Simulation summary

monoclinic ZrO2 [P21/c], La on Zr's site next to Y on Zr's site, charge 0 by DFT (r2SCAN) (remark: such values missed their lab check) => O 1s binding energy shift from the defect-free crystal in the initial-state approximation, for one atom 5.1 Å from the defect centre (lower value of 2 site types at this distance) -0.22 eV, initial-state ΔE_B(O 1s) w.r.t. perfect crystal (one atom at r = 5.1 Å from defect center, higher-valued of 2 site types at this r) 0.32 eV
HfSiO4 [I41/amd], Al on Si's site next to a vacancy of O, charge +1 by DFT (r2SCAN) (remark: such values missed their lab check) => O 1s core-electron binding energy shift ΔCEBE referenced to defect-free bulk (initial-state model, mean of 2 atoms at a distance of 3.8 Å from the defect centre) 0.38 eV, Si 2p initial-state CLS (binding-energy scale, perfect-crystal reference) of one atom at a distance of 4.0 Å from the defect centre 0.42 eV, Si 2p initial-state CLS (binding-energy scale, perfect-crystal reference) of one atom at a distance of 5.1 Å from the defect centre 0.54 eV, O 1s initial-state CLS (binding-energy scale, perfect-crystal reference) of one atom at a distance of 5.3 Å from the defect centre 0.73 eV, O 1s initial-state CLS (binding-energy scale, perfect-crystal reference) of one atom at a distance of 5.5 Å from the defect centre 0.62 eV